DFT results

At the DFT (PBEsol) level, ordered Ge0.25Si0.75 (No. 160) shows a lowest optical phonon at the zone centre (negative if imaginary) of 88.79 cm⁻¹. At the rSCAN level, Sn3Se2Te (No. 164) shows a lowest optical phonon at the zone centre (negative if imaginary) of -48.14 cm⁻¹. According to SevenNet-l3i5 (machine-learned potential), ordered Mg0.5Cd0.25Zn0.25O (No. 99) has a lowest optical phonon at the zone centre (negative if imaginary) of 83.26 cm⁻¹. According to DFT (PBE), a 2D sheet of CaCdCl4 (+1.5% uniaxial strain in its plane, at right angles to a shortest lattice vector) has a lowest optical phonon at the zone centre (negative if imaginary) of 54.41 cm⁻¹. At the GFN1-xTB (tight binding) level, NaAg4Cl5 (C2/m) shows a lowest optical phonon at the zone centre (negative if imaginary) of 31.35 cm⁻¹. At the PET-OMAD-S (machine-learned potential) level, Na2HgSn (F-43m) shows a lowest optical phonon at the zone centre (negative if imaginary) of 71.54 cm⁻¹. As measured, unstrained SrTiO3 (cubic, Pm-3m) has a refractive index of 2.409 (at 589 nm, synthetic). As measured, unstrained SrTiO3 (perovskite, Pm-3m) has an electronic permittivity of 5.2. According to DFT (PBE), SrTiO3 (No. 160) (+2.25% biaxial strain in the (11-20) plane, other dimensions held) (remark: doubtful: the cells may differ in a second way, such as a distortion that only some of them made, so their differences needn't come from the stated change) has a lowest optical phonon at the zone centre (negative if imaginary) of 90.17 cm⁻¹, a mean electronic relative permittivity of 5.521 and a long-wavelength refractive index (mean over directions) of 2.350. At the DFT (LDA) level, CaSeS (No. 9) shows a lowest optical phonon at the zone centre (negative if imaginary) of 67.91 cm⁻¹. At the MACE-MPA-0 (machine-learned potential) level, ZrNiSi2 (P4/mmm) shows a lowest optical phonon at the zone centre (negative if imaginary) of -70.95 cm⁻¹. According to WC, CaCd2As2 (No. 164) (+1.5% biaxial strain in the (0001) plane) has a lowest optical phonon at the zone centre (negative if imaginary) of 65.45 cm⁻¹. According to DFT (PBE), hcp Cu (at 9 GPa) has a lowest optical phonon at the zone centre (negative if imaginary) of 117.5 cm⁻¹. At the MACE-MPA-0 (machine-learned potential) level, SrLaGaO4 (No. 107) (on the lattice of SrLaAlO4) shows a lowest optical phonon at the zone centre (negative if imaginary) of 106.1 cm⁻¹.